Computed values

Q: What does DFT (PBEsol) give for the band of the antisymmetric N-C stretch of CH3 bonded to N (mixed with the rock of CH3 bonded to N; one mode per cell) at the reacting site after the step SiMe3(NMe2) → SiMe3* + NMe2* on clean Au(111) (slab model with a cell area of 1.2 nm²) (remark: the real surface's full reconstruction is left out; the product may have lower forms)?
A: The average length of the bonds undergoing the stretching vibration is 1.455 Å.

Q: What does harmonic transition-state theory on RPBE//rev-vdW-DF2 give for the reaction SiH2Cl2* → SiHCl2* + H* on Si-terminated C54-TiSi2(111) precovered with 5.9 I per nm² (1.36 nm² cell) (remark: the layer has a lower arrangement that the search missed; the surface itself rearranges; counts from the reactant's rearranged layer; the top may be too high, as its layer is in a higher form than the reactant's)?
A: The log₁₀ of the reaction probability per gas-surface collision at 300 °C, without blocking by the layer is -19.9.

Q: What does hybrid DFT (HSE06) give for a Si dangling bond (backed by three C) with P in place of the Si near the interface of nitrided SiO2 on the polar faces of 4H-SiC (4H-SiC (0001) Si-face/SiO2 after nitridation, interface 1, 0.7 Å into the 4H-SiC) (remark: one site in one model)?
A: The net spin magnetic moment in charge state +1 is 1 μ_B, the distance from the P atom to its nearest bonded neighbor, C, in the +1 charge state is 1.807 Å, the IAO partial charge on P (charge state +1) is 0.97 e and the Hirshfeld spin moment of the P atom carrying the most spin, charge state +1 is 0.52 μ_B.

Q: What does PBEsol on HSE06 geometries give for a complex of P substituting for N and P substituting for N (P_N–P_N) in alpha-gallium(III) nitride (charge +1, spin 1/2, about Cs symmetry, nucleus: Ga with 3 N at 1.92 to 1.93 Å and 1 P at 2.23 Å, 2.23 Å from the atom with the most spin, mean of 2 alike) (remark: this charge is never the stable one)?
A: The ⁶⁹Ga quadrupole coupling constant is 8.78 MHz and the N↑ − N↓ in the atom's Voronoi cell is 0.002 electrons.

Q: What does r2SCAN on r2SCAN+rVV10 geometries give for a C atom (in CH2O; bonded to 2 H and O, and to C of the surface) of reacted HCHO (turned into C2H5O (with CH3 from the slab, on Si)) on silylated SiO2 (α-cristobalite, (101) face) with 2.4 –OSi(CH₃)₃ and 2.4 residual OH per nm² (adsorbate coverage of 0.61 per nm²) (remark: one of several forms of this termination; other products may be lower)?
A: The ground-state Bader charge of C is 0.48 e, the C Bader charge (core-hole state, incl. hole charge) is -0.55 e and the number of electrons gained by the adsorbate on core-hole formation from Bader analysis, which overestimates the charge transfer is 0.68.

Q: What does r2SCAN + T-matrix and Boltzmann transport give for Co substituting for Si (Co_Si) in zinc-blende GeSi (modeled as ordered, uncharged defect, 1 unpaired e⁻) (remark: this method missed its lab check; leaves out scattering by the defect's spin or reorientation; rough, as its electronic state depends on the k-points; the real, disordered material conducts heat much less well)?
A: The kL (300 K, defect conc. 1e17 cm⁻³) is 125 W/m·K, the lattice thermal conductivity at 300 K for a defect concentration of 1 × 10¹⁸ cm⁻³ is 111 W/m·K, the phononic thermal conductivity at 300 K with 1 × 10¹⁹ defects per cubic centimetre is 74.3 W/m·K and the lattice thermal conductivity at 300 K for a defect concentration of 1 × 10²⁰ cm⁻³ is 30.2 W/m·K.

Q: What does rev-vdW-DF2 give for an ordered monolayer of the phosphonic acid C7H9O3P (R-PO(OH)2 → RPO3H* + ½ H2, R = benzyl) on clean Co(0001) (2-molecule cell, 4.76 molecules/nm²) (remark: not checked against measurements; uncertain by about 0.2 μB)?
A: The adsorbate-induced shift in the spin moment of the FM slab is -0.1 μB per molecule.

Task: estimate the PBEsol on HSE06 geometries result for a complex of Zr substituting for Al and a vacant Al site (Zr_Al–Va_Al) in wurtzite aluminum nitride (charge +1, spin 3/2, about Cs symmetry, nucleus: Al with 4 N at 1.87 to 1.88 Å, 1.88 Å from the atom with the most spin, mean of 2 alike) (remark: the ground state is unsure; the isotropic part lacks core polarization).
Answer: a_iso(²⁷Al) -8.44 MHz and b(²⁷Al) = (A∥ − A_iso)/2 0.34 MHz

Q: What does r2SCAN+rVV10 give for Ni substituting for Hf (Ni_Hf) in 1T-hafnium disulphide in P-3m1?
A: The Ni–S nearest-neighbour bond length for charge 0 is 2.33 Å, the displacement of Ni from the lattice site in charge state 0 is 0.00 Å, the Ni–S nearest-neighbour bond length for charge -1 is 2.33 Å, the displacement of Ni from the lattice site in charge state -1 is 0.00 Å, the Ni–S nearest-neighbour bond length for charge -2 is 2.47 Å and the displacement of Ni from the lattice site in charge state -2 is 0.00 Å.

Task: estimate the HSE06 on r2SCAN+rVV10 geometries result for Na-Al codoped zincblende ZnO with 8.33% and 8.33% of the cations replaced, respectively (fully relaxed Zn40Na4Al4O48 supercell, one special quasi-random structure) (remark: this method missed its lab check).
Answer: calculated energy band gap (counting any defect levels) 2.34 eV

Task: estimate the binary-encounter-Bethe (BEB) theory on G0W0 levels//ωB97X-D3(BJ) result for gaseous P(NH2) (name: amidophosphorus) (remark: not checked against measurements; a ground state's spin is unsure).
Answer: total EI cross section (8 eV) 0.0256 Å², total EI cross section (10 eV) 0.396 Å², total EI cross section (12 eV) 0.923 Å², total EI cross section (15 eV) 1.92 Å², total EI cross section (20 eV) 3.38 Å² and total EI cross section (30 eV) 5.35 Å²

Task: estimate the transition-state theory on rev-vdW-DF2//r2SCAN+rVV10 result for the etch step (*N)2SiF2 + HF(g) + H2O(g) → (*N)SiF3 + *NH + H2O(g) (HF breaking the Si-N back bond, with H2O as the proton's relay; once the site has reacted with 1 HF) on β-Si3N4(10-10) slab capped with 4.5 NH2/nm² and 4.5 NH/nm² (lateral cell size: 1.32 nm²) (remark: r2SCAN+rVV10 missed its lab check on barriers; a lower path may exist).
Answer: log base 10 of the per-second reaction rate constant of the adsorbed species at 25 °C -22.0, log base 10 of the per-second reaction rate constant of the adsorbed species at 250 °C -7.0 and log base 10 of the per-second reaction rate constant of the adsorbed species at 600 °C 0.9

Q: What does LC-ωPBE-D3(BJ)/SMD//B3LYP-D4 give for B–N bond breaking in the BN model cluster B(NH2)2–NHB(NH2)2 by HF with H3O⁺ in water (1 M pre-complexed etchant, +3 explicit H2O, associative route) (remark: this method missed its lab check)?
A: The ΔG for forming the fourth intermediate, an adduct, from the isolated reactants at 25 °C is -83.7 kJ/mol, the ΔG(TS5, B-N breaking) at 25 °C relative to separated reactants is -22.9 kJ/mol and the Gibbs free energy of the product complex relative to the separated reactants at 25 °C is -138.4 kJ/mol.

Task: estimate the one-shot HSE06 on r2SCAN+rVV10 orbitals and geometries result for an unsupported (001) nanosheet comprising 6 cationic layers of orthorhombic Pca21-HfO2 (polar axis c, 1×2 cell, with 2 × (OH⁻ added on the positive face and H⁺ added on the negative face), doped with 1 N for O and 1 F for O per 52 Å² cell, dopants in the outermost cation layer at the polarization's positive face) (remark: the same calculation in r2SCAN+rVV10 missed its lab check; includes a lasting rearrangement of the host).
Answer: segregation energy E_seg relative to the slab center (negative = favorable) -1.535 eV per N

Task: estimate the ωB97X-D3(BJ) result for gaseous Fe(CO)4(PMe3)⁻ (doublet, in loosely held pieces, anion of: tetracarbonyl(trimethylphosphine)iron).
Answer: shortest iron–carbon distance 1.773 Å and distance between the iron and phosphorus atoms 5.054 Å

Q: What does HSE06 on r2SCAN geometries give for an In atom (bonded to 6 O; 3.50 Å from the defect) at an O vacancy holding two H (charge +2; as one H on metal and a hydroxyl; the missing O was bonded to 1 In and 2 Ga; nearest metals Ga at 1.9 Å, Ga at 2.2 Å, In at 2.8 Å, In at 3.4 Å and In at 3.5 Å) in a-InGaZnO (In:Ga:Zn = 3:1:1) (remark: such values missed their lab check, which had only other elements; a learned potential made the glass)?
A: The C_Q (e²qQ/h) of ¹¹⁵In is 155 MHz.

Q: What does r2SCAN+rVV10//rev-vdW-DF2 give for the decomposition of chemisorbed or physisorbed (CH3)3CNH2 to surface-bound (CH3)3CNH and H on Hf/N-terminated HfN(100) (remark: not checked against measurements)?
A: The ΔE of reaction with adsorbates at infinite separation is -0.73 eV.

Q: What does hybrid DFT (HSE06) give for Be substituting for Ba (Be_Ba) in rhombohedral BTO in R3m?
A: The lowest thermodynamically stable charge state is 0.00 e.

Task: estimate the DD-r2SCAN result for N substituting for O (N_O) in theta-aluminum oxide in C2/m (4-coordinate O site, mean O–Al bond length 1.93 Å, spin-only moments 1 μB (charge 0) and 0 μB (charge -1), charge 0 in a higher-lying local minimum) (remark: such values missed their lab check).
Answer: emission FWHM at 0 K for electron capture in charge state 0 0.81 eV and free-to-bound emission linewidth at 0 K (hole capture in charge state -1) 0.74 eV

Q: What does DFT-LDA give for (Mg, W) co-doped layered hexagonal GaN with 6.25% Mg and 2.08% W on the cation sites, layers held flat (fully relaxed Ga44Mg3WN48 supercell, one special quasi-random structure) (remark: not checked against measurements)?
A: The energy relative to the wurtzite-type (B4) structure is 406.1 meV per formula unit.

Task: estimate the r2SCAN+rVV10 result for Hf(MeCp)2Me(OMe) adsorbed on bare W(110) (coverage 0.67 per nm², intact) (remark: partly dissociated, with a bond stretched by over 18%).
Answer: largest adsorption-induced change in Hf-C bond length 2.208 Å, largest adsorption-induced change in Hf-O bond length 0.114 Å and maximum change in C–C bond length upon adsorption 0.101 Å

Q: What does rev-vdW-DF2 give for the reaction Ni(CH2CHCH2)(Cp)* → Ni(cyclo[CCHCHCHCH])(CH2CHCH2)* + H* on Ni/Si-terminated NiSi(111) precovered with 1.7 CH2CHCH2 per nm² (periodic surface cell of 1.16 square nanometres) (remark: the barrier may be far too high, as the path may not begin at the reactant's lowest pose)?
A: The TS C···H distance (bond cleavage) is 1.54 Å, the magnitude of the TS imaginary frequency with the slab atoms held fixed is 847 cm⁻¹, the net QTAIM charge on the adsorbate in the transition state is -1.42 e and the ΔZPE‡ (forward) is -0.19 eV.

Q: What does DFT (r2SCAN) give for the Br–vacancy complex in Cu (copper) in Fm-3m (Br adjacent to 12 Cu)?
A: The energy quantum of the softest of the three localised bromine vibrations with the host held fixed is 13 meV, the Br LVM energy (middle of 3 modes, fixed host) is 13 meV and the energy of the highest of the three local vibrational modes of Br in a frozen host lattice is 13 meV.

Q: What does rev-vdW-DF2 give for SiBr3 adsorbed on Si-terminated Mo5Si3(110)?
A: The shortest Br–Mo bond length between adsorbate and surface is 2.64 Å, the shortest bond from adsorbate Si to surface Si is 2.51 Å and the longest Br–Si bond in the adsorbed species is 2.73 Å.